DFT results

the Si-Si cleavage reaction between F⁻(aq) and the Si(OH)3-SiH3 cluster model of silicon (4 further explicit waters, etchant at 1 mol/L, associative path) was studied in ωB97M-V/C-PCM//B3LYP-D4 (remark: this method missed its lab check), where its maximum Gibbs energy rise from the reactants or any minimum to a later transition state at 25 °C equals 34.3 kJ/mol and its per-bond log10 TST rate (rate in s⁻¹) for 1 M etchant at T = 25 °C equals 6.8.
An O atom (neighbours In at 2.07 Å (which has 5 O), In at 2.10 Å (6 O), In at 2.16 Å (6 O)) in amorphous In-Ga-Zn oxide (In:Ga:Zn = 10:1:1) (defect-free, quenched sample 2, 1 eV broadening, energy scale calibrated to ZnO's measured peak) was studied in r2SCAN with half a core hole (remark: such values missed their lab check; a learned potential made the glass), where its photon energy at which the O K-edge absorption cross section first reaches 0.25 Mb equals 531.15 eV, its center of mass of the O K-edge XAS spectrum between 528 and 548 eV equals 538.05 eV, its position of the 1st of 3 absorption peaks at the O K edge equals 533.7 eV, its energy of the 2nd of 3 peaks in the O K-edge XANES equals 536.0 eV and its energy of the 3rd of 3 absorption maxima at the oxygen K edge equals 539.4 eV.
An O atom (bonded to 4 Zn; 3.51 Å from the defect) at an O vacancy (charge 0; the missing O was bonded to 1 In and 3 Zn; nearest metals Zn at 1.6 Å, Zn at 1.8 Å, In at 1.9 Å, Zn at 3.1 Å and Zn at 3.2 Å) in amorphous In-Zn oxide (In:Zn = 1:3) was studied in r²SCAN (remark: such values missed their lab check; a learned potential made the glass; it may ionize in a larger cell), where its nuclear quadrupole coupling constant C_Q of ¹⁷O equals -3.25 MHz and its ηQ equals 0.78.
the gas-phase dissociative electron attachment e⁻ + GeCl3(dmae) → GeCl2(dmae) + Cl⁻ (dmae: 2-dimethylaminoethoxo) was studied in ωB97M-V//ωB97X-D3(BJ) (remark: not checked against measurements), where its thermochemical threshold Eth(0 K) equals -0.01 eV.